DFT results

sodium thallium bromide (Na3Tl2Br5) (space group No. 12)
functional: PBEsol
hole mass (harmonic mean over directions): 0.958 m_e
shear modulus (Hill average): 8.52 GPa
Young's modulus (Hill average): 22.43 GPa
Poisson's ratio (Hill average): 0.317
longitudinal speed of sound in a polycrystal: 2.564 km/s

titanium niobium germanide (Ti2NbGe2) (space group No. 127), (1 0 0) slab, film thickness 6.8 Å
functional: PBEsol
density of states within about 0.2 eV of the Fermi level: 1.077 states/eV per atom

barium thioaluminate (space group No. 125), (1 0 0) slab, film thickness 11.5 Å
functional: r2SCAN+SOC
electron affinity: 2.52 eV

InGa2AlAs4 (space group I-4), neutral Al-on-In antisite, 32-atom cell, from the pure elements
functional: SevenNet-0 (machine-learned potential)
defect formation energy: -0.51 eV

hafnium tantalum tungsten carbide (HfTa2WC4) (space group No. 8)
functional: PBEsol
transverse speed of sound in a polycrystal: 3.901 km/s
elastic Debye temperature: 578.0 K

La2Ir3CuAl4 (space group C222), Zn substituting for Al (site 2 of 3), 1 in 12
functional: PBEsol
density of states within about 0.4 eV of the Fermi level: 0.662 states/eV per atom

NbW8 intermetallic (space group No. 139), (1 0 0) slab, film thickness 14.3 Å
functional: HSE12
density of states within about 0.2 eV of the Fermi level: 0.450 states/eV per atom

Ga2TeS, silicon incorporated on the gallium sublattice (next to 1 Ga, 1 S and 2 Te) in a sheet, sublattice concentration 1/16
functional: PBEsol
remark: doubtful
substitution energy: 1.22 eV